Simulation summary

With r2SCAN+rVV10, we obtain for the reaction Hf(C2H5)3* + F* + C2H6(g) → Hf(C2H5)4* + HF(g) at a top Hf atom (originally bonded to 6 F; already out on the surface, 6.3 Å from its lattice site) on fluorinated m-HfO2(-111) with 18.3 F/nm² (in a rebuilt form of the surface, 1.31 nm² cell) (remark: not checked against measurements; includes a rearrangement of the surface; the surface has many rebuilt forms, and lower ones may exist; the surface is metastable, as it has a lower form) a ΔE_rxn for the ligand-uptake step of 3.25 eV.